First-principles data

Task: estimate the r2SCAN result for monoclinic Ca$_{2}$Al$_{3}$Sn (Cm, no. 8).
Answer: second-largest principal plasma energy ħω_p as a fraction of the largest 0.97, solar absorptance α$_{s}$ (flat surface) 42 %, light transmittance τ$_{v}$ of a layer of thickness 200 nm under daylight illumination 0.00 %, quasi-static Q$_{LSPR}$ (−ε$_{1}$/ε$_{2}$) at 555 nm 0.00, optical reflectivity at a wavelength of 555 nm 54 % and difference in %R between polarizations (λ = 555 nm) 9 points

Q: What does r2SCAN give for Li4Ag4Cd3 (R-3m) (no spin)?
A: The mean atomic volume is 17.1 Å³/atom.

Q: What does derived from AMSET without the carriers' screening of phonons (r2SCAN's bands fitted to HSE06's, with spin-orbit coupling), and from the phonons' Boltzmann equation (r2SCAN) give for tetragonal MgHgTe$_{2}$ (I$\bar{4}$2d, no. 122) (temperature: 300)?
A: The maximum n-type thermoelectric figure of merit at 600 K (κ$_{L}$ scaled from 300 K) is 0.3735.

Q: What does r2SCAN+rVV10 give for hexagonal InAlSeS$_{2}$ (P6$_{1}$, no. 169)?
A: The mean atomic volume is 24.2 Å³/atom.

Task: estimate the r2SCAN result for pseudobrookite-type Sc$_{2}$TiO$_{5}$(100).
Answer: specific surface energy 0.96 J m⁻²

Task: estimate the Boltzmann equation in the hybrid HSE06 result for α-AgGaO$_{2}$ (temperature: 300).
Answer: average κ$_{L}$ at 300 K (HSE06, BTE) 22.43 W m-1 K-1, lattice thermal conductivity along the least conductive direction at 300 K (BTE, HSE06) 19.16 W m-1 K-1, max-to-min anisotropy ratio of the phonon thermal conductivity at 300 K from HSE06 BTE calculations 1.51, mode-averaged relative phonon linewidth ⟨Γ/ω⟩ (HSE06 + BTE, 300 K) 1.63 % and relative weight of the Wigner coherence term in κ$_{lat}$ at 300 K (BTE with the HSE06 hybrid functional) 0.78 %

Task: estimate the HSE06 result for orthorhombic La(CN$_{2}$)F (Cmcm, no. 63).
Answer: calculated minimum direct band gap 3.89 eV

Task: estimate the HSE06 result for BaCdS2 (Pnma).
Answer: calculated minimum direct band gap 2.78 eV

Task: estimate the r2SCAN+DMFT at 600 K with no U on the anions, paramagnetic, at long wavelengths result for CaMnSe2 (P-4m2).
Answer: zero-frequency electronic refractive index n(0) within DMFT 2.12

Q: What does AMSET without the carriers' screening of phonons (r2SCAN's bands fitted to HSE06's, with spin-orbit coupling) give for tetragonal Ga$_{2}$SiSe (I$\bar{4}$2d, no. 122)?
A: The hole mobility at 600 K (AMSET) is 41 cm2/V·s, the AMSET-calculated p-type power factor maximized over carrier concentration at 600 K is 46.8 μW/(cm K²), the Seebeck coefficient calculated with AMSET at 600 K and a hole concentration of 10¹⁹ cm⁻³ is 452 uV/K, the maximum p-type thermoelectric figure of merit at 600 K (assumed κ$_{L}$) is 1.19, the second-best-axis μ$_{p}$ at 600 K computed with AMSET is 42 cm2/V·s and the intrinsic hole–polar-phonon scattering rate at 600 K is 63.5 per ps.

Task: estimate the strained cells' stresses (r2SCAN+rVV10) result for tetragonal Hg$_{2}$GeSe$_{4}$ (I$\bar{4}$, no. 82).
Answer: AMSET input longitudinal modulus 61 GPa

Q: What does r2SCAN give for quaternary Heusler TiFeCoAl?
A: The B$_{0}$ is 207 GPa.

Q: What does r2SCAN give for BiSc4Te3 (I4/mmm)?
A: The modulus of elasticity in shear is 35 GPa and the E-modulus is 89 GPa.

Q: What does strained cells' stresses (r2SCAN) give for monoclinic AgMg$_{2}$InS$_{4}$ (Cm, no. 8)?
A: The AMSET input longitudinal modulus is 78 GPa.

Q: What does r2SCAN give for orthorhombic Mg$_{3}$HfPt$_{4}$(001) (Pmma, no. 51)?
A: The specific surface energy is 1.38 J m⁻².

Task: estimate the r2SCANh result for BaV4O9 (P2/c).
Answer: E$_{f}$ -2.88 eV atom⁻¹